First-principles data

We ran transition-state theory on r2SCAN+rVV10 on the reaction MoF6 → MoF5* + F* at a full inhibitor layer of butanal (bound by butanal → C4H7O* + ½ H2; 4.0 per nm²) on clean (110) facet of W (1.48 nm² cell, gas at 10 Pa) (remark: not checked against measurements; from a constrained structure, not a true saddle; the adsorbed precursor is ionized, so this holds only at about one per cell; the product can fall back, so it assumes a further step that takes 1 s; the top may be a constrained point on the way into the layer; with estimated vibrations) and found that its log10 of the net turnover frequency in s⁻¹ at 250 °C, neglecting competing reactions is 3.3, its log10 of the net turnover frequency in s⁻¹ at 400 °C, neglecting competing reactions is -0.2 and its log10 of the net turnover frequency in s⁻¹ at 550 °C, neglecting competing reactions is -2.5. We ran transition-state theory on optB88-vdW//r2SCAN+rVV10 on the reaction [C7H17NO2Si]H* + Hf(NMe2)4 → [C7H17NO2Si]Hf(NMe2)3* + HNMe2 (Hf(NMe2)4 = tetrakis(dimethylamido)hafnium) at a full inhibitor layer of (3-aminopropyl)triethoxysilane (bound by APTES + H* → SiC7H18NO2* + C2H6O; 1.7 per nm²) on amorphous HfO2 surface bearing 6.7 OH groups per nm² (1.19 nm² cell, gas at 10 Pa) (remark: not checked against measurements; one patch of a glass that a learned potential made; with estimated vibrations) and found that its log10 of the net turnover frequency in s⁻¹ at 150 °C, neglecting competing reactions is 1.9, its log10 of the net turnover frequency in s⁻¹ at 250 °C, neglecting competing reactions is 0.3 and its log10 of the net turnover frequency in s⁻¹ at 350 °C, neglecting competing reactions is -0.9. When the reaction ZnEt2 → ZnEt* + Et* (ZnEt2 = diethylzinc) on amorphous Al2O3 surface bearing 7.2 OH groups per nm² (1.11 nm² cell, gas at 10 Pa) is calculated with transition-state theory on ωB97M-V//r2SCAN+rVV10 (remark: r2SCAN+rVV10 missed its lab check on sticking probabilities; an approximate top, which may be no true saddle; one patch of a glass that a learned potential made; other bonds change too; the product can fall back, so it assumes a further step that takes 1 s; the slab has a lower form; with estimated vibrations), the log10 of the net turnover frequency in s⁻¹ at 150 °C, neglecting competing reactions is -11.6, the log10 of the net turnover frequency in s⁻¹ at 250 °C, neglecting competing reactions is -12.0, the log10 of the net turnover frequency in s⁻¹ at 350 °C, neglecting competing reactions is -12.3 and the log10 of the net turnover frequency in s⁻¹ at 450 °C, neglecting competing reactions is -12.5. We ran transition-state theory on r2SCAN+rVV10 on the reaction CoCp(CO)2 → Co(CO)2* + C5H5* (CoCp(CO)2 = dicarbonyl(cyclopentadienyl)cobalt) at a full inhibitor layer of butanethiol (bound by BuSH → C4H9S* + ½ H2; 6.1 per nm²) on clean (0001) facet of Co (1.47 nm² cell, gas at 10 Pa) (remark: not checked against measurements; from a constrained structure, not a true saddle; the final products' energy is unknown; the inhibitors move aside, over an unknown barrier; the top may be a constrained point on the way into the layer; with estimated vibrations) and found that its log10 of the net turnover frequency in s⁻¹ at 150 °C, neglecting competing reactions is -41.1, its log10 of the net turnover frequency in s⁻¹ at 250 °C, neglecting competing reactions is -33.5 and its log10 of the net turnover frequency in s⁻¹ at 350 °C, neglecting competing reactions is -28.3.